DFT results

[r2SCAN+rVV10] TiNa3Cl7 (Cm, No. 8): volume = 23.7 Å³/atom